Computed values

| compound | symmetry | system | method | remark | result |
|---|---|---|---|---|---|
| the reaction EtCpH* → (EtCp)* + H* on Si-terminated IrSi(011) (axes b < a < c) | - | EtCpH: 1-ethylcyclopentadiene | rev-vdW-DF2 | - | TS C···H distance (bond cleavage) 1.30 Å; magnitude of the imaginary frequency at the transition state in the rigid-slab approximation 469 cm-1; Bader charge on the adsorbate in the transition state (net) -0.84 e; zero-point vibrational energy correction to the forward reaction barrier -0.16 eV |
| gas-phase dissociative electron attachment e⁻ + GeH2(NMe2)2 → GeH2(NMe2) + NMe2⁻ | - | - | ωB97M-V//ωB97X-D3(BJ) | not checked against measurements | thermochemical reaction threshold ΔE(0 K) 2.50 eV |
| orthorhombic Si₂Ti | No. 70 | Sb_Ti, cell axes in order of increasing length a, b, c | r2SCAN | - | relaxation volume in a 192-site supercell 13.8 Å3; minimum interatomic distance between the defect atom and Si 2.74 Å; Bader charge on the Sb point-defect atom -0.05 e |
| low quartz (O₂Si) | - | Ga_Si, N↑ − N↓ equivalent to 1 μB at q = 0 and 0 μB at q = -1 | DD-r²SCAN | such values missed their lab check | full width at half maximum of the emission band at 0 K for electron capture at charge 0 0.75 eV; FWHM at 0 K of the luminescence from hole capture by a centre of charge -1 0.67 eV |